Calculated properties

triclinic Sb4O7 (P-1) was studied in MACE-MPA-0+D3(BJ) (machine-learned potential), where its G_VRH equals 38.28 GPa, its Hill-averaged Young's modulus equals 94.39 GPa, its VRH Poisson's ratio equals 0.233, its longitudinal sound velocity vl (polycrystalline) equals 4.236 km/s, its polycrystalline transverse sound velocity equals 2.500 km/s and its Debye temperature ΘD from the average sound velocity equals 336.1 K. Within GGA-PBEsol, trigonal Zn4Cd2SeTe5 (P3m1) is found to have a G_VRH of 19.48 GPa, a Hill-averaged Young's modulus of 51.42 GPa, a C11 of 75.89 GPa, a C12 of 32.88 GPa and a C13 of 30.58 GPa. SrPbTi2O6 (Pmm2) was studied in PET-OMat-S (machine-learned potential) (remark: doubtful: it relaxed to a cell whose proportions differ from the given one's by over 8%), where its G_VRH equals 42.13 GPa, its Hill-averaged Young's modulus equals 102.8 GPa, its VRH Poisson's ratio equals 0.220, its longitudinal sound velocity vl (polycrystalline) equals 4.490 km/s, its polycrystalline transverse sound velocity equals 2.692 km/s and its Debye temperature ΘD from the average sound velocity equals 368.8 K. monoclinic ordered Sn0.2Si0.8 (C2/m) was studied in GGA-PBEsol, where its G_VRH equals 50.06 GPa, its Hill-averaged Young's modulus equals 123.9 GPa, its VRH Poisson's ratio equals 0.238, its Vickers hardness (empirical model) equals 7.560 GPa, its longitudinal sound velocity vl (polycrystalline) equals 6.535 km/s and its polycrystalline transverse sound velocity equals 3.833 km/s.